Calculated properties

Ag₈Cd in #139, (411) surface by r²SCAN → surface energy 1.0 J/m²
alpha-TiAu, (001) surface by r²SCAN → surface energy 1.6 J/m²
Sc₃CuGa₂ in #164, (123̄4) surface by r²SCAN (remark: perhaps lowered by a distortion) → surface energy 1.5 J/m²
Ti₆Ga₂N in #164, (022̄1) surface by r²SCAN → surface energy 2.1 J/m²
Zr₃Ni₃Sb₄ in #220, (110) surface, no spin by r²SCAN (remark: may be polar) → surface energy 1.4 J/m²
Lu₂ZrO₅ in #2, (001) surface by r²SCAN → surface energy 1.2 J/m²
Y₅BS₄ in #12, (001) surface by r²SCAN → surface energy 1.1 J/m²
Sr₃MgZn₃ in #63, (021) surface by r²SCAN → surface energy 0.5 J/m²